Computed values

Formula	Space group	System	Theory	Remark	Result	measured
Al4Se3S	P3m1	-	PBE+D3(BJ)	-	mass per unit volume 3.301 g/cm³; mean nearest-neighbour distance 2.418 Å; unit-cell edge length a 3.685 Å; c-axis lattice parameter 16.12 Å; mean bond length between the Al site and its 4 nearest neighbours 2.454 Å	-
TaTi2C2Si	P3m1	+4.5% shear strain between [1-100] and [11-20]	DFT-PBEsol	-	calculated energy gap 0.00 eV	-
Sr2TiTaO6	P4/mmm	-	DFT-r2SCAN	-	formation energy per atom -3.37 eV/atom	-
Ba2FeNbO6	Fm-3m	-	DFT-r2SCAN	doubtful	CBM effective mass 0.73 m_0	-
GaIn2BN4	Pm	-	DFT-PBEsol	-	mass per unit volume 6.555 g/cm³; mean nearest-neighbour distance 1.806 Å; unit-cell edge length a 5.099 Å; cell parameter along the b axis 3.195 Å; c-axis lattice parameter 5.694 Å; conventional-cell β 90.74 deg	-
ordered Nb0.5Ta0.5C	P-6m2	-	DFT-PBE	-	mass per unit volume 9.392 g/cm³; mean nearest-neighbour distance 2.139 Å; unit-cell edge length a 3.705 Å; c-axis lattice parameter 4.431 Å; mean bond length between the Ta site and its 4 nearest neighbours 2.158 Å	-
zincblende CdS	-	under uniaxial strain of +1% in the [001] direction	GW (G0W0 from PBE)	-	calculated smallest direct gap 1.909 eV	unstrained CdS (cubic, F-43m): band gap = 2.41 eV
NaSbBr4	-	two-dimensional structure, fixed AgSbBr4 cell	AM05	-	EA 4.54 eV	-